Calculated properties

crystal	space group	case	measured	functional	remark	result
MnAl	#221	magnetic configuration: parallel	MnAl (τ, P4/mmm): ordered moment 1.94 μB (for Mn)	PBEsol+SOC	-	density of states N(E) averaged over approximately E_F ± 0.4 eV 0.986 states/eV per atom; maximum spin magnetic moment on a single atom 1.855 μ_B; maximum magnitude of the site-projected orbital moment 0.038 μ_B
Cr2FePt9	P4/mmm	-	-	HSE06	-	density of states N(E) averaged over approximately E_F ± 0.4 eV 0.461 states/eV per atom; spin polarization near E_F 13.91 %; maximum spin magnetic moment on a single atom 3.820 μ_B
SrCa3Pt2Pd	#160	ordered R3m structure with 25% unlike-atom pairs	-	HISS	-	density of states N(E) averaged over approximately E_F ± 0.4 eV 0.270 states/eV per atom
Zr4AlIn	#6	-	-	r²SCAN+rVV10	-	density of states N(E) averaged over approximately E_F ± 0.4 eV 0.886 states/eV per atom
Ti4ZnRh	P4/nmm	+1.5% uniaxial strain along [110]	-	r²SCAN	-	density of states N(E) averaged over approximately E_F ± 0.4 eV 0.656 states/eV per atom; ΔE vs. the undeformed cell 1.516 meV atom⁻¹; axial stress under uniaxial loading (tensile positive) 2.480 GPa
NbWMn4	P-3m1	+3% biaxial strain in the (0001) plane, other dimensions held	-	r²SCAN	doubtful: the average over energy may be far from the value at the Fermi level itself, and can even change the other way	density of states N(E) averaged over approximately E_F ± 0.4 eV 1.403 states/eV per atom
CdPd5Zn2	#123	-	-	PBEsol	-	density of states N(E) averaged over approximately E_F ± 0.4 eV 0.412 states/eV per atom; ΔE relative to the I4/mmm configuration -26.24 meV atom⁻¹
Cr4AgHgSe8	#216	-	-	PBEsol	-	density of states N(E) averaged over approximately E_F ± 0.4 eV 0.317 states/eV per atom; spin polarization near E_F 72.32 %; Hill shear modulus 17.40 GPa; Young's modulus (Voigt–Reuss–Hill average) 48.55 GPa; C11 96.49 GPa; C12 67.03 GPa